DFT (r2SCAN) predicts that interstitial H diffusion along the (111) twin boundary in MnP-type NiSi (remark: not checked against measurements) has a segregation energy relative to the same defect in bulk NiSi (negative = favourable) of -0.81 eV.